Simulation summary

Cs1 Ga3 Rb1 in No. 139
functional: r2SCAN shifted to the HSE06 gap
long-wavelength index of refraction: 3.87
optical dielectric constant: 15.0
refractive index n (λ = 589 nm): 4.94
long-wavelength birefringence: 0.425
optical birefringence at 589 nm: 0.998
energy at which direct absorption first reaches 1 per micrometre: 1.10 eV

Dy3 Hf1 Rb3 S8 in No. 166
functional: r2SCAN+rVV10
effective mass of conduction electrons within the a–b plane: 0.50 m0
electron mass parallel to the c-axis: 1.2 m0

Sr(OH)Cl in P63mc
functional: r²SCAN
magnitude of the O quadrupole coupling constant: 7.84 MHz
position of the highest-frequency peak in the oxygen NQR spectrum: 2.35 MHz
electric field gradient Vzz at H: 4.42 ×10²¹ V/m²
EFG asymmetry parameter η at the H site: 0.00
magnitude of the H quadrupole coupling constant: 0.305 MHz
position of the highest-frequency peak in the hydrogen NQR spectrum: 0.229 MHz

B2 Ge1 Ni5 O10 in No. 26
functional: r2SCAN+U
Nv at room temperature: 3.3e+20 per cm³
splitting between the top valence band and the next same-spin band: 0.00 eV
absolute VBM↑–VBM↓ separation: 0.70 eV